Computed values

compound	system	method	smallest Wiberg bond index for carboxy O atoms bound to Pb	highest Pb–O(carboxyl) Wiberg bond order	lowest Pb–H2O bond order (Wiberg)	max. WBI(Pb–OH2)
[Pb(C2HO4)(H2O)2]⁺ dissolved in water	distorted seesaw, singlet, ligand bound by 2 carboxyl O, protonated at carboxyl O; ligand, in any protonation state: oxalate	ωB97M-V/SMD//B3LYP-D4 with no outer waters	0.18	0.33	0.24	0.27